{"compound": "α-cristobalite SiO2(101) terminated by 4.9 non-geminal single silanol groups per nm²", "system": "reaction O-SiH2(NEt2)* + H2O + H2O → O-SiH2(OH)* + HNEt2 + H2O (co-reactant's ligand exchange; following O-H* + SiH2(NEt2)2 → O-SiH2(NEt2)* + HNEt2; the grafted Si is bonded to one O of the surface), lateral cell area of 1.63 nm²", "method": "transition-state theory on rev-vdW-DF2//r2SCAN+rVV10", "remark": "r2SCAN+rVV10 missed its lab check on barriers; a higher saddle may lie on the way", "log10(k/s⁻¹) from the adsorbed state at 100 °C": -1.1, "log10(k/s⁻¹) from the adsorbed state at 200 °C": 1.4, "log10(k/s⁻¹) from the adsorbed state at 300 °C": 3.0, "log10(k/s⁻¹) from the adsorbed state at 400 °C": 4.2}
{"compound": "Si(111) covered by 1 ML H (one per top Si atom)", "system": "etch step (*Si)SiCl3 → *SiCl + SiCl2(g) (SiCl2 leaving), A = 1.15 nm² per surface cell", "method": "transition-state theory on ωB97M-V//r2SCAN+rVV10", "remark": "r2SCAN+rVV10 missed its lab check on barriers", "lg(k/s⁻¹) for passage over the barrier at 25 °C": -18.8, "lg(k/s⁻¹) for passage over the barrier at 250 °C": -5.0, "lg(k/s⁻¹) for passage over the barrier at 600 °C": 2.3}
{"compound": "hydroxylated (0001) surface of α-Al2O3 with a bridging OH density of 15.3 nm⁻²", "system": "reaction O-H* + TaCl5 → O-TaCl4* + HCl (first ligand exchange), lateral cell area of 1.37 nm²", "method": "transition-state theory on rev-vdW-DF2//r2SCAN+rVV10", "remark": "r2SCAN+rVV10 missed its lab check on barriers; a lower path may exist", "common logarithm of the rate constant in s⁻¹ for going from an intermediate over the barrier at 100 °C": 3.5, "common logarithm of the rate constant in s⁻¹ for going from an intermediate over the barrier at 200 °C": 5.6, "common logarithm of the rate constant in s⁻¹ for going from an intermediate over the barrier at 300 °C": 6.9, "common logarithm of the rate constant in s⁻¹ for going from an intermediate over the barrier at 400 °C": 7.9}
{"compound": "H-covered Si(001)-2×1", "system": "reaction SiCl2(g) + H* → SiHCl2* (insertion in a surface bond) at a surface Ge atom next to Ge, 2.36 nm² cell", "method": "transition-state theory on ωB97M-V//r2SCAN+rVV10", "remark": "not checked against measurements", "log10(k/s⁻¹) from the adsorbed state at 800 °C": 9.1, "log10(k/s⁻¹) from the adsorbed state at 1000 °C": 9.7}
{"compound": "β-Si3N4(0001) slab capped with 6.0 NH2/nm² and 6.0 NH/nm²", "system": "etch step (*N)2(*NH)Zr(NH2) + HCl(g) → (*N)2(*NH)ZrCl + NH3(g) (HCl replacing NH2; Zr in place of the reacting Si atom; the site also has a dative bond to *NH), 1.50 nm² slab model", "method": "transition-state theory on RPBE//r2SCAN+rVV10", "remark": "r2SCAN+rVV10 missed its lab check on barriers; a barrierless path may exist; a higher saddle may lie on the way; the products lie above the transition state; the saddle covers only a later part of the step; the saddle may be that of another motion", "log10 of the barrier-crossing rate constant in s⁻¹ from the path's initial state at 25 °C": 9.9, "log10 of the barrier-crossing rate constant in s⁻¹ from the path's initial state at 250 °C": 11.2, "log10 of the barrier-crossing rate constant in s⁻¹ from the path's initial state at 600 °C": 11.9}
{"compound": "H-terminated Ge(100)-(2×1) (one H per dimer atom)", "system": "etch step (*Ge)2(*GeH)GeH + HF(g) + H2O(g) → (*Ge)(*GeH)GeHF + *GeH + H2O(g) (HF breaking the Ge-Ge back bond, with H2O as the proton's relay), 1.28 nm² slab model", "method": "transition-state theory on rev-vdW-DF2//r2SCAN+rVV10", "remark": "r2SCAN+rVV10 missed its lab check on barriers", "log10(k/s⁻¹) for barrier crossing from the adsorbed state at 25 °C": -13.9, "log10(k/s⁻¹) for barrier crossing from the adsorbed state at 250 °C": -2.8, "log10(k/s⁻¹) for barrier crossing from the adsorbed state at 600 °C": 3.0}
{"compound": "Mo(110) with its terrace covered by 5.4 Cl per nm²", "system": "etch step *MoCl3 + *Cl → MoCl4(g) (the Mo is an adatom, and takes Cl from the terrace), A = 1.12 nm² per surface cell", "method": "transition-state theory on rev-vdW-DF2//r2SCAN+rVV10", "remark": "not checked against measurements; a structure isn't fully relaxed; its electronic state is in doubt; the products lie above the transition state", "lg(k/s⁻¹) for passage over the barrier at 25 °C": 9.4, "lg(k/s⁻¹) for passage over the barrier at 250 °C": 10.6, "lg(k/s⁻¹) for passage over the barrier at 600 °C": 11.3}
{"compound": "m-HfO2(-111), clean surface", "system": "ligand transfer O* + MoF6 → O-MoF5* + F*, which hands F to a top Hf atom (originally bonded to 6 O), A = 1.31 nm² per surface cell", "method": "transition-state theory on HSE06-D3(BJ)//r2SCAN+rVV10", "remark": "not checked against measurements; a higher saddle may lie on the way", "log10(k/s⁻¹) from the adsorbed state at 150 °C": 10.5, "log10(k/s⁻¹) from the adsorbed state at 250 °C": 11.0, "log10(k/s⁻¹) from the adsorbed state at 350 °C": 11.3}